Simulation summary

Sc2CoRu [Fm-3m] by r2SCAN meta-GGA -> permittivity at 633 nm (ε1) 0.11, permittivity at 633 nm (ε2) 18
NpRhIr2B2 [Cmmm, orthorhombic] by r2SCAN meta-GGA -> permittivity at 633 nm (ε1) 3.8, permittivity at 633 nm (ε2) 25
Y2Rh6BC [Fm-3m, cubic] by r2SCAN meta-GGA -> permittivity at 633 nm (ε1) 11, permittivity at 633 nm (ε2) 25
NiAs-type PtSb [P63/mmc] by r2SCAN meta-GGA -> permittivity at 633 nm (ε1) -15, permittivity at 633 nm (ε2) 18
LaPd5 [P6/mmm, hexagonal] by r2SCAN meta-GGA -> permittivity at 633 nm (ε1) -2.3, permittivity at 633 nm (ε2) 23
Ca2Cu6As5 [I4/mmm] by r2SCAN meta-GGA -> permittivity at 633 nm (ε1) 4.6, permittivity at 633 nm (ε2) 16
Ba3Mg2Au4Ga2 [P-3m1] by r2SCAN meta-GGA -> permittivity at 633 nm (ε1) -8.4, permittivity at 633 nm (ε2) 17
AgZn2 [Fd-3m, cubic] by r2SCAN meta-GGA -> permittivity at 633 nm (ε1) -9.2, permittivity at 633 nm (ε2) 36
CoNiPt [Imm2, orthorhombic] by r2SCAN meta-GGA -> permittivity at 633 nm (ε1) -13, permittivity at 633 nm (ε2) 27
Pd2PtSe6 [C2/m, monoclinic] by r2SCAN+rVV10 -> permittivity at 633 nm (ε1) 6.8, permittivity at 633 nm (ε2) 24
spinel CuRh2S4 [Fd-3m, cubic] by r2SCAN meta-GGA -> permittivity at 633 nm (ε1) 13, permittivity at 633 nm (ε2) 12
VMnRuGa [F-43m, cubic] by r2SCAN meta-GGA -> permittivity at 633 nm (ε1) 5.6, permittivity at 633 nm (ε2) 34
Y4AuGa3 [Pmm2, orthorhombic] by r2SCAN meta-GGA -> permittivity at 633 nm (ε1) -1.9, permittivity at 633 nm (ε2) 14
CdSnSbAs [I2_12_12_1, orthorhombic] by r2SCAN+rVV10 -> permittivity at 633 nm (ε1) 9.8, permittivity at 633 nm (ε2) 11
Zr4RuN2 [Cmcm, orthorhombic] by r2SCAN meta-GGA -> permittivity at 633 nm (ε1) -1.6, permittivity at 633 nm (ε2) 18
CuAg9 [Cmmm, orthorhombic] by r2SCAN meta-GGA -> permittivity at 633 nm (ε1) -16, permittivity at 633 nm (ε2) 1.2